DFT results

formula & system & functional & remark & oxygen-17 quadrupolar coupling C_Q [MHz] \\
\hline
amorphous InGaZnO4 & O atom (bonded to 1 In, 1 Ga and 2 Zn; 2.64 Å from the defect) at an O vacancy holding two H (charge 0; as two H on metals; the missing O was bonded to 1 Ga and 3 Zn; nearest metals Zn at 1.7 Å, Zn at 1.9 Å, Zn at 2.5 Å, Ga at 3.1 Å and In at 3.4 Å) & HSE06 on r2SCAN geometries & such values missed their lab check; a learned potential made the glass; the sign means little, as η is near 1 & -2.00 \\